Relaxed structures from a DFT study of O3 adsorbed on Ir(211) precovered with 1.6 (EtCp) per nm²

They can include metastable forms and reference structures, such as a clean host or a free molecule. Learned potentials proposed many of the starting structures, and made any amorphous part.

A slab (C21H27Ir120O3), relaxed in rev-vdW-DF2 with the first 60 atoms held:
171
Lattice="13.643 0 0 -2.7286 13.3674 0 0 0 27.5" pbc="T T F"
Ir 6.822 0 6
Ir -0.273 1.337 6
Ir 6.276 2.674 6
Ir -0.819 4.01 6
Ir 5.73 5.347 6
Ir -1.364 6.684 6
Ir 5.184 8.02 6
Ir -1.91 9.357 6
Ir 4.639 10.694 6
Ir -2.456 12.031 6
Ir 2.183 0.446 6.788
Ir 8.732 1.782 6.788
Ir 1.637 3.119 6.788
Ir 8.186 4.456 6.788
Ir 1.091 5.792 6.788
Ir 7.64 7.129 6.788
Ir 0.546 8.466 6.788
Ir 7.094 9.803 6.788
Ir 0 11.139 6.788
Ir 6.549 12.476 6.788
Ir 11.187 0.891 7.575
Ir 4.093 2.228 7.575
Ir 10.642 3.565 7.575
Ir 3.547 4.901 7.575
Ir 10.096 6.238 7.575
Ir 3.002 7.575 7.575
Ir 9.55 8.912 7.575
Ir 2.456 10.248 7.575
Ir 9.004 11.585 7.575
Ir 1.91 12.922 7.575
Ir 0 0 8.363
Ir 6.549 1.337 8.363
Ir -0.546 2.674 8.363
Ir 6.003 4.01 8.363
Ir -1.091 5.347 8.363
Ir 5.457 6.684 8.363
Ir -1.637 8.02 8.363
Ir 4.912 9.357 8.363
Ir -2.183 10.694 8.363
Ir 4.366 12.031 8.363
Ir 9.004 0.446 9.151
Ir 1.91 1.782 9.151
Ir 8.459 3.119 9.151
Ir 1.364 4.456 9.151
Ir 7.913 5.792 9.151
Ir 0.819 7.129 9.151
Ir 7.367 8.466 9.151
Ir 0.273 9.803 9.151
Ir 6.822 11.139 9.151
Ir -0.273 12.476 9.151
Ir 4.366 0.891 9.938
Ir 10.914 2.228 9.938
Ir 3.82 3.565 9.938
Ir 10.369 4.901 9.938
Ir 3.274 6.238 9.938
Ir 9.823 7.575 9.938
Ir 2.729 8.912 9.938
Ir 9.277 10.248 9.938
Ir 2.183 11.585 9.938
Ir 8.732 12.922 9.938
Ir 6.791 0.002 10.712
Ir 13.344 1.337 10.721
Ir 6.248 2.669 10.718
Ir 12.806 4.007 10.72
Ir 5.702 5.349 10.731
Ir 12.259 6.675 10.723
Ir 5.163 8.011 10.723
Ir 11.707 9.353 10.723
Ir 4.612 10.681 10.727
Ir 11.161 12.023 10.72
Ir 8.696 1.776 11.448
Ir -0.019 11.13 11.446
Ir 2.149 0.445 11.453
Ir 1.609 3.126 11.477
Ir 8.154 4.458 11.452
Ir 1.073 5.782 11.48
Ir 7.617 7.137 11.478
Ir 0.532 8.454 11.453
Ir 7.069 9.785 11.484
Ir 6.514 12.458 11.461
Ir 11.192 0.879 12.251
Ir 4.096 2.246 12.277
Ir 10.644 3.576 12.253
Ir 3.548 4.91 12.291
Ir 10.102 6.257 12.28
Ir 3.013 7.578 12.333
Ir 9.549 8.909 12.285
Ir 2.463 10.246 12.3
Ir 9.015 11.56 12.284
Ir 1.912 12.904 12.279
Ir 6.541 1.339 13.144
Ir 13.084 2.672 13.138
Ir 6 4.009 13.125
Ir 12.547 5.353 13.14
Ir 5.466 6.683 13.14
Ir -1.638 8.025 13.129
Ir 4.915 9.349 13.109
Ir -2.181 10.693 13.134
Ir 4.355 12.044 13.094
Ir 10.902 13.354 13.135
Ir 0.216 9.8 13.748
Ir 8.978 0.453 13.776
Ir 1.872 1.743 13.756
Ir 8.434 3.101 13.777
Ir 7.897 5.747 13.76
Ir 0.782 7.151 13.763
Ir 6.786 11.169 13.781
Ir -0.305 12.473 13.768
Ir 1.306 4.432 13.893
Ir 7.317 8.466 13.921
Ir 4.259 0.868 14.489
Ir 10.815 2.207 14.495
Ir 10.284 4.832 14.498
Ir 8.629 12.95 14.497
Ir 3.733 3.502 14.56
Ir 3.18 6.223 14.572
Ir 9.748 7.508 14.555
Ir 2.664 8.931 14.594
Ir 9.208 10.271 14.563
Ir 2.087 11.612 14.602
H 5.685 11.054 15.83
C 1.468 4.435 16.07
C 7.539 8.519 16.102
H 6.593 4.047 16.233
H -0.995 7.622 16.227
C 2.568 3.461 16.376
C 2.08 5.768 16.373
C 8.579 7.477 16.373
C 8.244 9.813 16.41
H 0.463 4.223 16.455
H 6.534 8.358 16.516
C 1.445 10.83 16.549
H 4.955 13.365 16.495
C 1.886 9.405 16.555
C 3.332 9.412 16.622
C 9.639 9.55 16.645
H 2.351 2.449 16.724
C 3.785 4.16 16.709
C 3.476 5.607 16.678
H 8.308 6.473 16.705
H 1.47 6.599 16.724
C 9.852 8.086 16.676
C 3.771 10.796 16.68
C 2.62 11.653 16.715
H 7.729 10.675 16.828
H 0.441 11.134 16.839
C 5.172 11.226 16.827
H 1.254 8.623 16.973
H 3.951 8.602 17.011
H 10.321 10.247 17.135
H 2.64 12.676 17.086
H 4.074 6.322 17.246
C -1.304 7.908 17.246
C 5.383 12.676 17.242
C 6.274 4.24 17.269
H -1.219 9.004 17.323
H 6.456 12.906 17.315
H 4.956 2.518 17.409
H 6.245 5.33 17.423
H 10.846 6.345 17.401
C 4.908 3.612 17.546
C 10.914 7.439 17.525
H 5.676 10.524 17.515
H 7.033 3.827 17.951
H -0.608 7.462 17.973
H 4.921 12.886 18.219
H 4.637 3.797 18.605
H 10.66 7.651 18.582
O 4.578 7.151 19.941
O 4.559 6.626 21.139
O 4.471 5.335 21.212

A slab (C21H27Ir120O3), relaxed in rev-vdW-DF2 with the first 60 atoms held:
171
Lattice="13.643 0 0 -2.7286 13.3674 0 0 0 27.5" pbc="T T F"
Ir 6.822 0 6
Ir -0.273 1.337 6
Ir 6.276 2.674 6
Ir -0.819 4.01 6
Ir 5.73 5.347 6
Ir -1.364 6.684 6
Ir 5.184 8.02 6
Ir -1.91 9.357 6
Ir 4.639 10.694 6
Ir -2.456 12.031 6
Ir 2.183 0.446 6.788
Ir 8.732 1.782 6.788
Ir 1.637 3.119 6.788
Ir 8.186 4.456 6.788
Ir 1.091 5.792 6.788
Ir 7.64 7.129 6.788
Ir 0.546 8.466 6.788
Ir 7.094 9.803 6.788
Ir 0 11.139 6.788
Ir 6.549 12.476 6.788
Ir 11.187 0.891 7.575
Ir 4.093 2.228 7.575
Ir 10.642 3.565 7.575
Ir 3.547 4.901 7.575
Ir 10.096 6.238 7.575
Ir 3.002 7.575 7.575
Ir 9.55 8.912 7.575
Ir 2.456 10.248 7.575
Ir 9.004 11.585 7.575
Ir 1.91 12.922 7.575
Ir 0 0 8.363
Ir 6.549 1.337 8.363
Ir -0.546 2.674 8.363
Ir 6.003 4.01 8.363
Ir -1.091 5.347 8.363
Ir 5.457 6.684 8.363
Ir -1.637 8.02 8.363
Ir 4.912 9.357 8.363
Ir -2.183 10.694 8.363
Ir 4.366 12.031 8.363
Ir 9.004 0.446 9.151
Ir 1.91 1.782 9.151
Ir 8.459 3.119 9.151
Ir 1.364 4.456 9.151
Ir 7.913 5.792 9.151
Ir 0.819 7.129 9.151
Ir 7.367 8.466 9.151
Ir 0.273 9.803 9.151
Ir 6.822 11.139 9.151
Ir -0.273 12.476 9.151
Ir 4.366 0.891 9.938
Ir 10.914 2.228 9.938
Ir 3.82 3.565 9.938
Ir 10.369 4.901 9.938
Ir 3.274 6.238 9.938
Ir 9.823 7.575 9.938
Ir 2.729 8.912 9.938
Ir 9.277 10.248 9.938
Ir 2.183 11.585 9.938
Ir 8.732 12.922 9.938
Ir 6.791 0.002 10.711
Ir 13.344 1.338 10.72
Ir 6.249 2.669 10.718
Ir 12.806 4.007 10.719
Ir 5.703 5.349 10.73
Ir 12.259 6.675 10.724
Ir 5.163 8.011 10.723
Ir 11.707 9.352 10.724
Ir 4.612 10.681 10.727
Ir 11.16 12.024 10.72
Ir 8.696 1.777 11.448
Ir -0.02 11.13 11.445
Ir 2.149 0.444 11.453
Ir 1.608 3.126 11.476
Ir 8.155 4.459 11.452
Ir 1.072 5.782 11.479
Ir 7.617 7.136 11.477
Ir 0.532 8.454 11.453
Ir 7.069 9.786 11.482
Ir 6.514 12.459 11.461
Ir 11.192 0.879 12.251
Ir 4.097 2.244 12.275
Ir 10.645 3.576 12.254
Ir 3.547 4.909 12.288
Ir 10.102 6.258 12.281
Ir 3.013 7.577 12.332
Ir 9.549 8.909 12.284
Ir 2.463 10.245 12.299
Ir 9.014 11.561 12.282
Ir 1.912 12.903 12.279
Ir 6.541 1.339 13.144
Ir 13.084 2.672 13.138
Ir 6 4.009 13.124
Ir 12.546 5.353 13.141
Ir 5.467 6.683 13.14
Ir -1.639 8.025 13.13
Ir 4.914 9.349 13.109
Ir -2.18 10.693 13.133
Ir 4.356 12.043 13.094
Ir 10.902 13.355 13.135
Ir 0.217 9.8 13.748
Ir 8.977 0.453 13.776
Ir 1.872 1.74 13.754
Ir 8.434 3.101 13.777
Ir 7.897 5.748 13.761
Ir 0.783 7.15 13.765
Ir 6.786 11.168 13.781
Ir -0.306 12.472 13.767
Ir 1.304 4.437 13.893
Ir 7.316 8.468 13.915
Ir 4.259 0.866 14.487
Ir 10.815 2.208 14.495
Ir 10.283 4.832 14.498
Ir 8.629 12.949 14.496
Ir 3.729 3.499 14.553
Ir 3.185 6.22 14.568
Ir 9.745 7.51 14.557
Ir 2.663 8.931 14.591
Ir 9.211 10.27 14.557
Ir 2.088 11.612 14.601
H 5.695 11.023 15.823
C 1.473 4.441 16.072
C 7.539 8.532 16.097
H 6.595 3.904 16.2
H -1.007 7.611 16.234
C 2.552 3.443 16.364
C 2.115 5.76 16.38
C 8.57 7.488 16.375
C 8.245 9.822 16.406
H 0.464 4.247 16.458
H 6.529 8.371 16.499
H 4.987 13.357 16.466
C 1.89 9.412 16.555
C 3.336 9.413 16.615
C 9.636 9.556 16.646
C 1.451 10.838 16.55
H 2.317 2.429 16.695
C 3.79 4.111 16.69
C 3.511 5.565 16.669
H 8.291 6.486 16.709
H 1.528 6.6 16.748
C 9.845 8.092 16.681
C 3.779 10.798 16.665
C 2.629 11.658 16.709
H 7.73 10.68 16.831
H 0.448 11.145 16.843
C 5.181 11.214 16.816
H 1.254 8.631 16.968
H 3.967 8.616 17.011
H 10.318 10.251 17.139
H 2.654 12.681 17.08
C 6.288 4.106 17.238
H 4.15 6.27 17.202
C 5.405 12.665 17.217
C -1.314 7.901 17.252
H -1.221 8.997 17.326
H 6.481 12.883 17.292
H 4.912 2.427 17.364
H 6.294 5.195 17.396
H 10.825 6.349 17.418
C 4.903 3.521 17.515
C 10.901 7.443 17.535
H 5.673 10.508 17.512
H 7.036 3.661 17.911
H -0.619 7.452 17.979
H 4.947 12.886 18.193
O 5.504 7.566 18.39
H 4.643 3.694 18.578
H 10.644 7.668 18.589
O 6.965 9.117 19.056
O 6.538 7.883 19.157

A slab (C21H27Ir120O3, net moment 0.6 μB), relaxed in rev-vdW-DF2 with the first 60 atoms held:
171
Lattice="13.643 0 0 -2.7286 13.3674 0 0 0 27.5" pbc="T T F"
Ir 6.822 0 6
Ir -0.273 1.337 6
Ir 6.276 2.674 6
Ir -0.819 4.01 6
Ir 5.73 5.347 6
Ir -1.364 6.684 6
Ir 5.184 8.02 6
Ir -1.91 9.357 6
Ir 4.639 10.694 6
Ir -2.456 12.031 6
Ir 2.183 0.446 6.788
Ir 8.732 1.782 6.788
Ir 1.637 3.119 6.788
Ir 8.186 4.456 6.788
Ir 1.091 5.792 6.788
Ir 7.64 7.129 6.788
Ir 0.546 8.466 6.788
Ir 7.094 9.803 6.788
Ir 0 11.139 6.788
Ir 6.549 12.476 6.788
Ir 11.187 0.891 7.575
Ir 4.093 2.228 7.575
Ir 10.642 3.565 7.575
Ir 3.547 4.901 7.575
Ir 10.096 6.238 7.575
Ir 3.002 7.575 7.575
Ir 9.55 8.912 7.575
Ir 2.456 10.248 7.575
Ir 9.004 11.585 7.575
Ir 1.91 12.922 7.575
Ir 0 0 8.363
Ir 6.549 1.337 8.363
Ir -0.546 2.674 8.363
Ir 6.003 4.01 8.363
Ir -1.091 5.347 8.363
Ir 5.457 6.684 8.363
Ir -1.637 8.02 8.363
Ir 4.912 9.357 8.363
Ir -2.183 10.694 8.363
Ir 4.366 12.031 8.363
Ir 9.004 0.446 9.151
Ir 1.91 1.782 9.151
Ir 8.459 3.119 9.151
Ir 1.364 4.456 9.151
Ir 7.913 5.792 9.151
Ir 0.819 7.129 9.151
Ir 7.367 8.466 9.151
Ir 0.273 9.803 9.151
Ir 6.822 11.139 9.151
Ir -0.273 12.476 9.151
Ir 4.366 0.891 9.938
Ir 10.914 2.228 9.938
Ir 3.82 3.565 9.938
Ir 10.369 4.901 9.938
Ir 3.274 6.238 9.938
Ir 9.823 7.575 9.938
Ir 2.729 8.912 9.938
Ir 9.277 10.248 9.938
Ir 2.183 11.585 9.938
Ir 8.732 12.922 9.938
Ir 6.791 0.002 10.711
Ir 13.344 1.338 10.721
Ir 6.249 2.669 10.717
Ir 12.806 4.007 10.719
Ir 5.703 5.349 10.73
Ir 12.259 6.675 10.724
Ir 5.163 8.011 10.723
Ir 11.707 9.352 10.724
Ir 4.612 10.681 10.726
Ir 11.16 12.024 10.72
Ir 8.696 1.777 11.448
Ir -0.02 11.13 11.445
Ir 2.149 0.444 11.453
Ir 1.608 3.126 11.477
Ir 8.155 4.459 11.452
Ir 1.072 5.782 11.48
Ir 7.617 7.135 11.476
Ir 0.532 8.454 11.453
Ir 7.069 9.786 11.482
Ir 6.514 12.459 11.461
Ir 11.192 0.879 12.251
Ir 4.097 2.244 12.275
Ir 10.645 3.576 12.254
Ir 3.547 4.909 12.287
Ir 10.102 6.258 12.281
Ir 3.013 7.577 12.332
Ir 9.549 8.909 12.284
Ir 2.463 10.245 12.299
Ir 9.014 11.561 12.283
Ir 1.912 12.903 12.279
Ir 6.541 1.339 13.144
Ir 13.084 2.673 13.138
Ir 6.001 4.009 13.124
Ir 12.546 5.352 13.141
Ir 5.467 6.683 13.14
Ir -1.638 8.025 13.13
Ir 4.914 9.349 13.109
Ir -2.18 10.693 13.133
Ir 4.356 12.043 13.094
Ir 10.902 13.355 13.135
Ir 0.217 9.8 13.748
Ir 8.978 0.453 13.775
Ir 1.872 1.741 13.754
Ir 8.434 3.101 13.777
Ir 7.897 5.748 13.76
Ir 0.783 7.15 13.765
Ir 6.786 11.168 13.78
Ir -0.306 12.472 13.767
Ir 1.304 4.436 13.893
Ir 7.316 8.468 13.915
Ir 4.259 0.866 14.487
Ir 10.815 2.208 14.495
Ir 10.283 4.833 14.498
Ir 8.629 12.949 14.496
Ir 3.73 3.5 14.552
Ir 3.184 6.221 14.568
Ir 9.745 7.51 14.555
Ir 2.664 8.932 14.591
Ir 9.211 10.27 14.557
Ir 2.088 11.612 14.601
H 5.699 11.026 15.828
C 1.477 4.438 16.073
C 7.538 8.532 16.096
H 6.596 3.98 16.196
H -1.01 7.59 16.227
H 7.704 0.002 16.437
C 2.561 3.444 16.366
C 2.114 5.759 16.38
C 8.569 7.487 16.373
C 8.245 9.821 16.406
H 0.469 4.239 16.459
H 6.53 8.371 16.502
C 1.896 9.412 16.556
C 3.342 9.421 16.611
C 9.636 9.554 16.646
C 1.45 10.836 16.551
H 2.329 2.43 16.699
C 3.795 4.118 16.69
C 3.511 5.57 16.669
H 8.289 6.486 16.706
H 1.523 6.598 16.745
C 9.844 8.09 16.681
C 3.778 10.808 16.661
C 2.624 11.662 16.709
H 7.729 10.678 16.832
H 0.445 11.138 16.843
C 5.177 11.231 16.815
H 1.266 8.628 16.973
H 3.98 8.629 17.011
H 10.319 10.249 17.137
H 2.643 12.685 17.082
C 6.291 4.15 17.24
H 4.146 6.278 17.203
C -1.313 7.89 17.244
C 5.394 12.688 17.198
H 4.946 2.444 17.341
H -1.215 8.986 17.309
H 6.469 12.911 17.275
H 6.278 5.234 17.428
H 10.82 6.346 17.422
C 4.917 3.535 17.508
C 10.9 7.441 17.534
H 5.667 10.535 17.523
H 7.049 3.7 17.898
H -0.619 7.444 17.973
H 4.931 12.919 18.169
O 5.48 7.577 18.365
H 4.654 3.688 18.573
H 10.648 7.67 18.588
O 6.917 9.152 19.046
O 6.485 7.92 19.17
